DD-r2SCANH with spin-orbit coupling gives ZnInAlO4 [Cmcm] an excess of the least direct gap over the band gap by DD-r2SCANH of 0.18 eV. DD-r2SCANH with spin-orbit coupling predicts that SrPbO2 [P21/m] has an excess of the least direct gap over the band gap by DD-r2SCANH of 0.17 eV. DD-r2SCANH with spin-orbit coupling gives KLaSiSe4 [P21] an excess of the least direct gap over the band gap by DD-r2SCANH of 0.15 eV. DD-r2SCANH with spin-orbit coupling predicts that ilmenite-type CuVO3 [R-3] has an excess of the least direct gap over the band gap by DD-r2SCANH of 0.04 eV. DD-r2SCANH with spin-orbit coupling gives Zr2TiO6 [P42/mnm] an excess of the least direct gap over the band gap by DD-r2SCANH of 0.07 eV. DD-r2SCANH with spin-orbit coupling predicts that Ca4Bi2O [I4/mmm] has an excess of the least direct gap over the band gap by DD-r2SCANH of 0.32 eV. DD-r2SCANH with spin-orbit coupling gives BaAuO2 [C2/m] an excess of the least direct gap over the band gap by DD-r2SCANH of 0.22 eV. DD-r2SCANH with spin-orbit coupling gives chalcopyrite Ga0.5Al0.5As an excess of the least direct gap over the band gap by DD-r2SCANH of 0.00 eV. DD-r2SCANH with spin-orbit coupling gives In2(N2H6)F8·2H2O [P-1] an excess of the least direct gap over the band gap by DD-r2SCANH of 0.06 eV. DD-r2SCANH with spin-orbit coupling gives Y2GeO5 [C2/c] an excess of the least direct gap over the band gap by DD-r2SCANH of 0.00 eV. DD-r2SCANH with spin-orbit coupling predicts that Ca2HfO4 [Pbam] has an excess of the least direct gap over the band gap by DD-r2SCANH of 0.00 eV. DD-r2SCANH with spin-orbit coupling gives 1T-ZrSe2 an excess of the least direct gap over the band gap by DD-r2SCANH of 0.76 eV. DD-r2SCANH with spin-orbit coupling gives CuZn3InS5 [P1] an excess of the least direct gap over the band gap by DD-r2SCANH of 0.00 eV. DD-r2SCANH with spin-orbit coupling gives Ba2SiTe4 [P21/m] an excess of the least direct gap over the band gap by DD-r2SCANH of 0.05 eV. DD-r2SCANH with spin-orbit coupling gives BaSi7P10 [P1] an excess of the least direct gap over the band gap by DD-r2SCANH of 0.10 eV. DD-r2SCANH with spin-orbit coupling predicts that Ba2OTe [P4/nmm] has an excess of the least direct gap over the band gap by DD-r2SCANH of 0.00 eV.